With r²SCAN+rVV10, we obtain for polar orthorhombic (Pca21) Hf<sub>0.5</sub>Zr<sub>0.5</sub>O<sub>2</sub> with Al on 6.25% of the cation sites and H on 3.12% of the anion sites (stress-free, Hf<sub>15</sub>Zr<sub>15</sub>Al<sub>2</sub>O<sub>62</sub>H<sub>2</sub> SQS supercell, one configuration) an average Z*<sub>Born</sub>(Al) of 3.39 e, an average Z*<sub>Born</sub>(Hf) of 5.18 e, an average Z*<sub>Born</sub>(Zr) of 5.29 e, an average Z*<sub>Born</sub>(O) of -2.61 e and an average Z*<sub>Born</sub>(H) of -0.92 e.